DFT results

In the lab, bulk YNbO4 (C2/c) shows an optical gap of 4.3 eV (luminescence excitation spectrum). Within SCAN, the (001) facet of yttrium niobate (YNbO$_4$) (P2/c) (t$_{film}$ = 5.3 Å) is found to have a calculated band gap of 4.6 eV.